We ran Boltzmann equation in r²SCAN+rVV10, with Hg's mass set to 112.4 on ordered Hg0.5Zn0.5Te0.5Se0.5 (R3m) (temperature: 300, mass of: Hg, mass: 112.4) and found that its orientation-averaged phonon thermal conductivity at room temperature from the Boltzmann transport equation using r²SCAN and a modified mass for one element is 1.68 W/(m·K), its largest eigenvalue of κ_lat (r2SCAN, phonon BTE, T = 300 K, one element's mass altered) is 1.86 W/(m·K), its r2SCAN BTE phonon thermal conductivity κph in the direction of poorest heat conduction at room temperature, with one element assigned a different mass is 1.34 W/(m·K), its ratio of maximum to minimum directional lattice thermal conductivity at room temperature from the Boltzmann transport equation with r2SCAN and an altered atomic mass for one element is 1.39, its orientationally averaged lattice thermal conductivity κl at room temperature with monoisotopic elements and mass substitution on one species (Peierls–Boltzmann equation, r2SCAN) is 1.69 W/(m·K) and its average frequency-normalised phonon broadening at room temperature from Boltzmann transport in r2SCAN with a modified mass for one element is 6.21 %.

We ran Boltzmann equation in r²SCAN, with Bi's mass set to 45 on kyawthuite (BiSbO4) (C2/c) (temperature: 300, mass of: Bi, mass: 45.0) and found that its orientation-averaged phonon thermal conductivity at room temperature from the Boltzmann transport equation using r²SCAN and a modified mass for one element is 9.50 W/(m·K), its largest eigenvalue of κ_lat (r2SCAN, phonon BTE, T = 300 K, one element's mass altered) is 12.75 W/(m·K), its r2SCAN BTE phonon thermal conductivity κph in the direction of poorest heat conduction at room temperature, with one element assigned a different mass is 6.47 W/(m·K), its ratio of maximum to minimum directional lattice thermal conductivity at room temperature from the Boltzmann transport equation with r2SCAN and an altered atomic mass for one element is 1.97, its orientationally averaged lattice thermal conductivity κl at room temperature with monoisotopic elements and mass substitution on one species (Peierls–Boltzmann equation, r2SCAN) is 9.52 W/(m·K) and its average frequency-normalised phonon broadening at room temperature from Boltzmann transport in r2SCAN with a modified mass for one element is 1.56 %.

When PdGa2 (Fm-3m) (temperature: 300, mass of: Ga, mass: 114.8) is calculated with Boltzmann equation in r²SCAN, with Ga's mass set to 114.8 (remark: without scattering by electrons; metallic, and in good metals electrons carry most of the heat; the lattice part leaves out scattering by electrons, so may be too high), the orientation-averaged phonon thermal conductivity at room temperature from the Boltzmann transport equation using r²SCAN and a modified mass for one element is 1.53 W/(m·K), the largest eigenvalue of κ_lat (r2SCAN, phonon BTE, T = 300 K, one element's mass altered) is 1.53 W/(m·K), the r2SCAN BTE phonon thermal conductivity κph in the direction of poorest heat conduction at room temperature, with one element assigned a different mass is 1.53 W/(m·K), the ratio of maximum to minimum directional lattice thermal conductivity at room temperature from the Boltzmann transport equation with r2SCAN and an altered atomic mass for one element is 1.00, the orientationally averaged lattice thermal conductivity κl at room temperature with monoisotopic elements and mass substitution on one species (Peierls–Boltzmann equation, r2SCAN) is 1.54 W/(m·K) and the a-axis lattice thermal conductivity κ_lat at room temperature with mass substitution on one element (r2SCAN, phonon BTE) is 1.53 W/(m·K).

We ran Boltzmann equation in r²SCAN, with Sm's mass set to 49 on scheelite-type samarium orthoarsenate (temperature: 300, mass of: Sm, mass: 49.0) and found that its orientation-averaged phonon thermal conductivity at room temperature from the Boltzmann transport equation using r²SCAN and a modified mass for one element is 11.36 W/(m·K), its largest eigenvalue of κ_lat (r2SCAN, phonon BTE, T = 300 K, one element's mass altered) is 12.40 W/(m·K), its r2SCAN BTE phonon thermal conductivity κph in the direction of poorest heat conduction at room temperature, with one element assigned a different mass is 9.28 W/(m·K), its ratio of maximum to minimum directional lattice thermal conductivity at room temperature from the Boltzmann transport equation with r2SCAN and an altered atomic mass for one element is 1.34, its orientationally averaged lattice thermal conductivity κl at room temperature with monoisotopic elements and mass substitution on one species (Peierls–Boltzmann equation, r2SCAN) is 11.41 W/(m·K) and its average frequency-normalised phonon broadening at room temperature from Boltzmann transport in r2SCAN with a modified mass for one element is 1.09 %.

We ran Boltzmann equation in r²SCAN, with Zn's mass set to 112.4 on Mg5ZnO6 (C2/m) (temperature: 300, mass of: Zn, mass: 112.4) and found that its orientation-averaged phonon thermal conductivity at room temperature from the Boltzmann transport equation using r²SCAN and a modified mass for one element is 14.98 W/(m·K), its largest eigenvalue of κ_lat (r2SCAN, phonon BTE, T = 300 K, one element's mass altered) is 15.78 W/(m·K), its r2SCAN BTE phonon thermal conductivity κph in the direction of poorest heat conduction at room temperature, with one element assigned a different mass is 14.13 W/(m·K), its ratio of maximum to minimum directional lattice thermal conductivity at room temperature from the Boltzmann transport equation with r2SCAN and an altered atomic mass for one element is 1.12, its orientationally averaged lattice thermal conductivity κl at room temperature with monoisotopic elements and mass substitution on one species (Peierls–Boltzmann equation, r2SCAN) is 15.63 W/(m·K) and its average frequency-normalised phonon broadening at room temperature from Boltzmann transport in r2SCAN with a modified mass for one element is 1.19 %.

We ran Boltzmann equation in r²SCAN, with Cd's mass set to 200.6 on Cd2GeS4 (I-42m) (temperature: 300, mass of: Cd, mass: 200.6) and found that its orientation-averaged phonon thermal conductivity at room temperature from the Boltzmann transport equation using r²SCAN and a modified mass for one element is 3.68 W/(m·K), its largest eigenvalue of κ_lat (r2SCAN, phonon BTE, T = 300 K, one element's mass altered) is 4.43 W/(m·K), its r2SCAN BTE phonon thermal conductivity κph in the direction of poorest heat conduction at room temperature, with one element assigned a different mass is 3.31 W/(m·K), its ratio of maximum to minimum directional lattice thermal conductivity at room temperature from the Boltzmann transport equation with r2SCAN and an altered atomic mass for one element is 1.34, its orientationally averaged lattice thermal conductivity κl at room temperature with monoisotopic elements and mass substitution on one species (Peierls–Boltzmann equation, r2SCAN) is 3.75 W/(m·K) and its average frequency-normalised phonon broadening at room temperature from Boltzmann transport in r2SCAN with a modified mass for one element is 1.67 %.

When chalcopyrite CuAlSe2 (I-42d) (temperature: 300, mass of: Se, mass: 127.6) is calculated with Boltzmann equation in r²SCAN, with Se's mass set to 127.6, the orientation-averaged phonon thermal conductivity at room temperature from the Boltzmann transport equation using r²SCAN and a modified mass for one element is 7.41 W/(m·K), the largest eigenvalue of κ_lat (r2SCAN, phonon BTE, T = 300 K, one element's mass altered) is 7.67 W/(m·K), the r2SCAN BTE phonon thermal conductivity κph in the direction of poorest heat conduction at room temperature, with one element assigned a different mass is 7.28 W/(m·K), the ratio of maximum to minimum directional lattice thermal conductivity at room temperature from the Boltzmann transport equation with r2SCAN and an altered atomic mass for one element is 1.05, the orientationally averaged lattice thermal conductivity κl at room temperature with monoisotopic elements and mass substitution on one species (Peierls–Boltzmann equation, r2SCAN) is 7.54 W/(m·K) and the average frequency-normalised phonon broadening at room temperature from Boltzmann transport in r2SCAN with a modified mass for one element is 1.32 %.

When CdGaAsS (R3m) (temperature: 300, mass of: Cd, mass: 200.6) is calculated with Boltzmann equation in r²SCAN, with Cd's mass set to 200.6, the orientation-averaged phonon thermal conductivity at room temperature from the Boltzmann transport equation using r²SCAN and a modified mass for one element is 12.26 W/(m·K), the largest eigenvalue of κ_lat (r2SCAN, phonon BTE, T = 300 K, one element's mass altered) is 13.53 W/(m·K), the r2SCAN BTE phonon thermal conductivity κph in the direction of poorest heat conduction at room temperature, with one element assigned a different mass is 9.73 W/(m·K), the ratio of maximum to minimum directional lattice thermal conductivity at room temperature from the Boltzmann transport equation with r2SCAN and an altered atomic mass for one element is 1.39, the orientationally averaged lattice thermal conductivity κl at room temperature with monoisotopic elements and mass substitution on one species (Peierls–Boltzmann equation, r2SCAN) is 12.77 W/(m·K) and the average frequency-normalised phonon broadening at room temperature from Boltzmann transport in r2SCAN with a modified mass for one element is 0.80 %.

When ordered CdSe0.75S0.25 (R3m) (temperature: 300, mass of: Cd, mass: 200.6) is calculated with Boltzmann equation in r²SCAN, with Cd's mass set to 200.6, the orientation-averaged phonon thermal conductivity at room temperature from the Boltzmann transport equation using r²SCAN and a modified mass for one element is 5.26 W/(m·K), the largest eigenvalue of κ_lat (r2SCAN, phonon BTE, T = 300 K, one element's mass altered) is 5.31 W/(m·K), the r2SCAN BTE phonon thermal conductivity κph in the direction of poorest heat conduction at room temperature, with one element assigned a different mass is 5.24 W/(m·K), the ratio of maximum to minimum directional lattice thermal conductivity at room temperature from the Boltzmann transport equation with r2SCAN and an altered atomic mass for one element is 1.01, the orientationally averaged lattice thermal conductivity κl at room temperature with monoisotopic elements and mass substitution on one species (Peierls–Boltzmann equation, r2SCAN) is 5.46 W/(m·K) and the average frequency-normalised phonon broadening at room temperature from Boltzmann transport in r2SCAN with a modified mass for one element is 1.06 %.

We ran Boltzmann equation in r²SCAN, with Na's mass set to 107.9 on sodium zinc orthosilicate (Na2ZnSiO4) (Pc) (temperature: 300, mass of: Na, mass: 107.9) and found that its orientation-averaged phonon thermal conductivity at room temperature from the Boltzmann transport equation using r²SCAN and a modified mass for one element is 3.52 W/(m·K), its largest eigenvalue of κ_lat (r2SCAN, phonon BTE, T = 300 K, one element's mass altered) is 4.48 W/(m·K), its r2SCAN BTE phonon thermal conductivity κph in the direction of poorest heat conduction at room temperature, with one element assigned a different mass is 2.75 W/(m·K), its ratio of maximum to minimum directional lattice thermal conductivity at room temperature from the Boltzmann transport equation with r2SCAN and an altered atomic mass for one element is 1.63, its orientationally averaged lattice thermal conductivity κl at room temperature with monoisotopic elements and mass substitution on one species (Peierls–Boltzmann equation, r2SCAN) is 3.53 W/(m·K) and its average frequency-normalised phonon broadening at room temperature from Boltzmann transport in r2SCAN with a modified mass for one element is 3.23 %.

When Gd7Pt2Te2 (Imm2) (temperature: 300, mass of: Pt, mass: 12.0) is calculated with Boltzmann equation in r²SCAN, with Pt's mass set to 12 (remark: without scattering by electrons or spins; metallic, and in good metals electrons carry most of the heat; the lattice part leaves out scattering by electrons, so may be too high), the orientation-averaged phonon thermal conductivity at room temperature from the Boltzmann transport equation using r²SCAN and a modified mass for one element is 1.51 W/(m·K), the largest eigenvalue of κ_lat (r2SCAN, phonon BTE, T = 300 K, one element's mass altered) is 2.15 W/(m·K), the r2SCAN BTE phonon thermal conductivity κph in the direction of poorest heat conduction at room temperature, with one element assigned a different mass is 1.18 W/(m·K), the ratio of maximum to minimum directional lattice thermal conductivity at room temperature from the Boltzmann transport equation with r2SCAN and an altered atomic mass for one element is 1.82, the orientationally averaged lattice thermal conductivity κl at room temperature with monoisotopic elements and mass substitution on one species (Peierls–Boltzmann equation, r2SCAN) is 1.52 W/(m·K) and the a-axis lattice thermal conductivity κ_lat at room temperature with mass substitution on one element (r2SCAN, phonon BTE) is 2.15 W/(m·K).

When Al2BiP (I-42d) (temperature: 300, mass of: Bi, mass: 121.8) is calculated with Boltzmann equation in r²SCAN+rVV10, with Bi's mass set to 121.8, the orientation-averaged phonon thermal conductivity at room temperature from the Boltzmann transport equation using r²SCAN and a modified mass for one element is 24.40 W/(m·K), the largest eigenvalue of κ_lat (r2SCAN, phonon BTE, T = 300 K, one element's mass altered) is 25.50 W/(m·K), the r2SCAN BTE phonon thermal conductivity κph in the direction of poorest heat conduction at room temperature, with one element assigned a different mass is 22.20 W/(m·K), the ratio of maximum to minimum directional lattice thermal conductivity at room temperature from the Boltzmann transport equation with r2SCAN and an altered atomic mass for one element is 1.15, the orientationally averaged lattice thermal conductivity κl at room temperature with monoisotopic elements and mass substitution on one species (Peierls–Boltzmann equation, r2SCAN) is 24.40 W/(m·K) and the average frequency-normalised phonon broadening at room temperature from Boltzmann transport in r2SCAN with a modified mass for one element is 0.53 %.

We ran Boltzmann equation in r²SCAN, with N's mass set to 92.9 on Nb3SiN (Cmcm) (temperature: 300, grain: 20, mass of: N, mass: 92.9) (remark: without scattering by electrons; metallic, and in good metals electrons carry most of the heat; the lattice part leaves out scattering by electrons, so may be too high) and found that its orientation-averaged phonon thermal conductivity at room temperature from the Boltzmann transport equation using r²SCAN and a modified mass for one element is 13.98 W/(m·K), its largest eigenvalue of κ_lat (r2SCAN, phonon BTE, T = 300 K, one element's mass altered) is 16.38 W/(m·K), its r2SCAN BTE phonon thermal conductivity κph in the direction of poorest heat conduction at room temperature, with one element assigned a different mass is 10.31 W/(m·K), its ratio of maximum to minimum directional lattice thermal conductivity at room temperature from the Boltzmann transport equation with r2SCAN and an altered atomic mass for one element is 1.59, its orientationally averaged lattice thermal conductivity κl at room temperature with monoisotopic elements and mass substitution on one species (Peierls–Boltzmann equation, r2SCAN) is 14.06 W/(m·K) and its a-axis lattice thermal conductivity κ_lat at room temperature with mass substitution on one element (r2SCAN, phonon BTE) is 16.38 W/(m·K).

We ran Boltzmann equation in r²SCAN, with Ta's mass set to 30 on Sr3TaAs3O (Pnma) (temperature: 300, mass of: Ta, mass: 30.0) and found that its orientation-averaged phonon thermal conductivity at room temperature from the Boltzmann transport equation using r²SCAN and a modified mass for one element is 3.65 W/(m·K), its largest eigenvalue of κ_lat (r2SCAN, phonon BTE, T = 300 K, one element's mass altered) is 5.33 W/(m·K), its r2SCAN BTE phonon thermal conductivity κph in the direction of poorest heat conduction at room temperature, with one element assigned a different mass is 2.05 W/(m·K), its ratio of maximum to minimum directional lattice thermal conductivity at room temperature from the Boltzmann transport equation with r2SCAN and an altered atomic mass for one element is 2.60, its orientationally averaged lattice thermal conductivity κl at room temperature with monoisotopic elements and mass substitution on one species (Peierls–Boltzmann equation, r2SCAN) is 3.69 W/(m·K) and its average frequency-normalised phonon broadening at room temperature from Boltzmann transport in r2SCAN with a modified mass for one element is 1.08 %.

We ran Boltzmann equation in r²SCAN+rVV10, with Hg's mass set to 65.4 on HgSnAs2 (I-42d) (temperature: 300, mass of: Hg, mass: 65.4) (remark: without scattering by electrons) and found that its orientation-averaged phonon thermal conductivity at room temperature from the Boltzmann transport equation using r²SCAN and a modified mass for one element is 1.88 W/(m·K), its largest eigenvalue of κ_lat (r2SCAN, phonon BTE, T = 300 K, one element's mass altered) is 1.91 W/(m·K), its r2SCAN BTE phonon thermal conductivity κph in the direction of poorest heat conduction at room temperature, with one element assigned a different mass is 1.86 W/(m·K), its ratio of maximum to minimum directional lattice thermal conductivity at room temperature from the Boltzmann transport equation with r2SCAN and an altered atomic mass for one element is 1.03, its orientationally averaged lattice thermal conductivity κl at room temperature with monoisotopic elements and mass substitution on one species (Peierls–Boltzmann equation, r2SCAN) is 1.88 W/(m·K) and its a-axis lattice thermal conductivity κ_lat at room temperature with mass substitution on one element (r2SCAN, phonon BTE) is 1.86 W/(m·K).

We ran Boltzmann equation in r²SCAN+rVV10, with O's mass set to 79 on Sb2OSe2 (C2/m) (temperature: 300, mass of: O, mass: 79.0) and found that its orientation-averaged phonon thermal conductivity at room temperature from the Boltzmann transport equation using r²SCAN and a modified mass for one element is 1.72 W/(m·K), its largest eigenvalue of κ_lat (r2SCAN, phonon BTE, T = 300 K, one element's mass altered) is 3.33 W/(m·K), its r2SCAN BTE phonon thermal conductivity κph in the direction of poorest heat conduction at room temperature, with one element assigned a different mass is 0.79 W/(m·K), its ratio of maximum to minimum directional lattice thermal conductivity at room temperature from the Boltzmann transport equation with r2SCAN and an altered atomic mass for one element is 4.20, its orientationally averaged lattice thermal conductivity κl at room temperature with monoisotopic elements and mass substitution on one species (Peierls–Boltzmann equation, r2SCAN) is 1.73 W/(m·K) and its average frequency-normalised phonon broadening at room temperature from Boltzmann transport in r2SCAN with a modified mass for one element is 5.43 %.